First-principles data

In2HfS3 (space group P2_1/m) by hybrid DFT (HSE06) -> theoretical least direct gap 0.85 eV
Ca4P2O (space group I4/mmm) by HSE06+D3 -> theoretical least direct gap 2.24 eV, density 2.74 g/cm³, energy above competing phases -46 meV/atom
PbAlIO6 (space group P312) by hybrid DFT (HSE06) -> theoretical least direct gap 3.49 eV, theoretical band gap with spin-orbit coupling 3.19 eV
ilmenite NaBiO3 by hybrid DFT (HSE06) -> theoretical least direct gap 2.87 eV, density 6.47 g/cm³, energy above competing phases -7 meV/atom [measured: density 6.5 g/cm³ (given as relative density)]
Ca2Ni3O8 (space group C2/m) by DFT (r2SCAN) -> theoretical least direct gap 1.19 eV
Sr5NbN5 (space group Pbcm) by hybrid DFT (HSE06) -> theoretical least direct gap 2.10 eV
MgHg2ZnSe4 (space group I-4) by hybrid DFT (HSE06) -> theoretical least direct gap 1.35 eV, theoretical band gap with spin-orbit coupling 1.24 eV
half-Heusler ScAuSn (space group F-43m) by rev-vdW-DF2 -> theoretical least direct gap 1.28 eV